DFT results

When Sc substituting for Nb (site 3 of 7) in Ti3Nb13 in Amm2 (1 out of 26) is calculated with HSE06 (remark: doubtful: the cells may differ in a second way, such as a distortion that only some of them made, so their differences needn't come from the stated change), the density of states within about 0.4 eV of the Fermi energy is 1.040 states/eV per atom.
We ran r2SCAN+rVV10 on Mn substituting for Mo (4-fold site) in MoRuCoSi3 in R3m (1 out of 6) and found that its density of states within about 0.4 eV of the Fermi energy is 0.336 states/eV per atom.
We ran HSE06 on YC (yttrium monocarbide) in C2/m and found that its density of states within about 0.4 eV of the Fermi energy is 0.443 states/eV per atom.
When WCoGe2Si2 in P4/mmm is calculated with PBEsol, the density of states within about 0.4 eV of the Fermi energy is 0.365 states/eV per atom.
When Zn substituting for Mn in BaSrMn2O5 in P4/mmm (1 in 8) is calculated with PBEsol (remark: not the ground state), the density of states within about 0.4 eV of the Fermi energy is 0.209 states/eV per atom, the spin polarization near EF is 47.74 %, the cell spin magnetic moment is 26.89 Bohr magnetons and the maximum site-projected spin moment is 3.207 Bohr magnetons.
We ran r2SCAN+SOC on Y2Ir3PdGa4 in P-4m2 and found that its density of states within about 0.4 eV of the Fermi energy is 0.514 states/eV per atom.
We ran rev-vdW-DF2 on 1T-palladium ditelluride and found that its density of states within about 0.4 eV of the Fermi energy is 0.513 states/eV per atom.
We ran PBEsol on VSnS4 in Imma and found that its density of states within about 0.4 eV of the Fermi energy is 0.497 states/eV per atom, its spin polarization near EF is 27.16 %, its modulus of rigidity (Hill average) is 24.78 GPa, its E_VRH is 61.34 GPa, its maximum site-projected spin moment is 0.644 Bohr magnetons and its Poisson's ratio (Voigt–Reuss–Hill average) is 0.238.
When B substituting for C (next to 2 Nb, 3 Ta and 1 Ti) in Ta3Nb2TiC6 in P-1 (1 out of 12) is calculated with r2SCAN, the density of states within about 0.4 eV of the Fermi energy is 0.324 states/eV per atom.
When Co substituting for Zn in tetragonal ZnV2O4 (1 out of 4) is calculated with HSE06 (remark: not the ground state; doubtful: the cells may be in different spin or electronic states, so their differences needn't come from the stated change), the density of states within about 0.4 eV of the Fermi energy is 0.000 states/eV per atom.
When Co4CuAl5 in C2/m is calculated with LDA, the density of states within about 0.4 eV of the Fermi energy is 0.535 states/eV per atom.
When Sc8InS4 in I4/m is calculated with PBEsol, the density of states within about 0.4 eV of the Fermi energy is 0.663 states/eV per atom, the modulus of rigidity (Hill average) is 39.49 GPa, the E_VRH is 102.1 GPa, the single-crystal elastic constant C11 is 121.4 GPa, the single-crystal elastic constant C12 is 65.85 GPa and the single-crystal elastic constant C13 is 53.00 GPa.
When La2Ni3ZnSi4 in C222 is calculated with HSE06, the density of states within about 0.4 eV of the Fermi energy is 0.317 states/eV per atom.
We ran LDA on SrIrSi in P2_13 and found that its density of states within about 0.4 eV of the Fermi energy is 0.595 states/eV per atom.
We ran HSE06 on the neutral Zr vacancy (6-fold site) in Zr10CrSb4As in C2 (32-atom simulation cell) (remark: doubtful: the average over energy may be far from the value at the Fermi level itself, and can even change the other way) and found that its density of states within about 0.4 eV of the Fermi energy is 0.558 states/eV per atom.
We ran BLYP on In5NAs4 in Imm2 and found that its density of states within about 0.4 eV of the Fermi energy is 0.059 states/eV per atom.